Computed values

formula	space group	system	method	remark	result
UAsS	I4/mmm, No. 139	(100) surface, 3.8-Å-thick slab	DFT-PBEsol	-	total magnetic moment per atom 0.7 Bohr magnetons per atom
Sc2Zn2Al	P4/mbm, No. 127	(100) surface, 10.1-Å-thick slab	DFT-PBEsol	-	γ_surf 1.6 J/m2
Cu3Au-type TiPt3	-	Al_Pt, 1 out of 24	DFT (r2SCAN)	-	DOS within ~0.4 eV of EF 0.843 states/eV per atom
Mg2LaSi2	P4/mmm	neutral Si vacancy, 40-atom cell, from the pure elements	r2SCAN+SOC	doubtful: it includes the strain energy of another functional's geometry	energy of formation 1.4 eV
Fe3Al2	Fdd2, No. 43	(100) surface, 4.3-Å-thick slab	DFT-PBEsol	-	calculated E_gap 0.0 eV
W3Mo2S5Se5	Cm, No. 8	2D form, layer count 1	HSE06+D3(BJ)	-	calculated E_gap 2.1 eV
ScPt2Zn	P4/mmm	-	HSEsol	-	calculated E_gap 0.0 eV
Cd2ZnSSe2	P3m1, No. 156	neutral H_i, 36-atom cell, chemical potentials of the pure elements	r2SCAN+D3(BJ)-ATM	-	energy of formation 2.3 eV
WAlO4	C2/m, No. 12	(110) surface, 14.5-Å-thick slab	HSE03	-	calculated E_gap 1.8 eV
Cs2AlH4F	P4/mmm, No. 123	-	MGGAC	-	harmonic average of the effective mass of holes over crystal directions 1.155 m0
Co3Ni3Cu	P63/m, No. 176	-	mBEEF	doubtful: it includes the strain energy of another functional's geometry	formation energy 0.0 eV per atom
Ni2Ge (dinickel germanide)	P63/mmc, No. 194	Co_Ni (14-fold site), 1 out of 24	hybrid DFT (HSE06)	-	energy of substitution 1.1 eV
Li2SnS2O	P1, No. 1	-	DFT-PBEsol	-	calculated E_gap 1.6 eV
Ba2LaRhO6	Fm-3m, No. 225	N_O, 1 out of 18	MACE-MPA-0 (machine-learned potential)	-	energy of substitution 4.1 eV
Ti2Co3Al2	R3m, No. 160	-	HSEsol	-	calculated E_gap 0.0 eV
MnZnF4	P21/c, No. 14	(010) surface, 7.2-Å-thick slab	LDA+U	not the ground state	calculated E_gap 2.5 eV